Q: What does HISS give for Si substituting for Hf (Si_Hf) in ferroelectric orthorhombic hafnium oxide (net spin 1 μB at charge +1 and 0 μB at charge 0) (remark: such values missed their lab check)?
A: The FWHM at 0 K of the luminescence from electron capture by a centre of charge +1 is 0.56 eV.

Q: What does r2SCAN meta-GGA give for Al on Sc's site next to N on O's site in cubic Sc2O3 (space group Ia-3) (charge +4, C1 symmetry, local vibrational mode: the 5th highest of 6 found about its light atoms, mostly of atoms other than the defect's N and Al) (remark: may lie within the host's longitudinal optical band)?
A: The fractional contribution to the kinetic energy of the mode from one oxygen atom located 1.75 Å from the defect aluminum is 0.32, the mode kinetic energy fraction on O at 1.74 Å from the defect Al atom (higher value of 2 such neighbors) is 0.26, the fraction of the mode's kinetic energy localized on the defect's Al atom is 0.05, the proportion of the vibrational mode's kinetic energy carried by an O neighbour 1.74 Å away from the Al of the defect (lesser share of 2 such neighbours) is 0.03 and the fractional contribution to the mode kinetic energy from an O atom in the neighbourhood of the defect is 0.02.

Task: estimate the HSE06 at r2SCAN's lattice result for Si on In's site next to interstitial H in zinc-blende InP (space group F-43m) (charge 0, C3v symmetry, local vibrational mode: the 2nd highest of 7, a bend or wag of H across its bond to Si, 2-fold degenerate).
Answer: harmonic mode frequency ω (64-site supercell, Brillouin zone sampled at one point) 904 cm^-1

Task: estimate the r2SCAN+rVV10 result for vacancy-compensated Y-doped Pca2₁ HfO2, Y on 12.5% of cation sites and vacancies on 3.12% of O sites ((111) film at +2% biaxial strain, one quasi-random Hf28Y4O62 cell, uniform polarization reversal with oxygen crossing the cation planes, through Pbcm).
Answer: mean anion displacement relative to the cations 0.802 Å and effective charge of an anion over its travel -2.02 e

Task: estimate the binary-encounter-Bethe (BEB) theory on G0W0 levels//ωB97X-D3(BJ) result for gaseous CH3CF2CH3 (name: 2,2-difluoropropane) (remark: this method missed its lab check).
Answer: total electron ionization (EI) cross-section maximum 9.74 Å²

Q: What does binary-encounter-Bethe (BEB) theory on G0W0 levels//ωB97X-D3(BJ) give for gaseous RuF2(CO)4 (name: tetracarbonyldifluororuthenium) (remark: not checked against measurements)?
A: The ionization rate constant K_iz for Maxwellian electrons at T_e = 2 eV is 2.3e-16 m³/s, the ionization rate constant K_iz for Maxwellian electrons at T_e = 3 eV is 2.2e-15 m³/s, the ionization rate constant K_iz for Maxwellian electrons at T_e = 5 eV is 1.7e-14 m³/s and the ionization rate constant K_iz for Maxwellian electrons at T_e = 10 eV is 1e-13 m³/s.

Task: estimate the optB88-vdW//rev-vdW-DF2 result for the reaction CH3CH2NHCH3* → CH3CHNHCH3* + H* on Co/Si-terminated CoSi2(110) (remark: not checked against measurements).
Answer: ΔE_rxn (species adsorbed separately) -0.08 eV

Q: What does optB88-vdW//rev-vdW-DF2 give for the SiH3SiH2 adsorbate on a Ni/Si-terminated NiSi(010) slab (bulk axes b < a < c) (remark: the same calculation in rev-vdW-DF2 missed its lab check)?
A: The formation energy with SiH4(g) and H2(g) as reference states is -1.37 eV.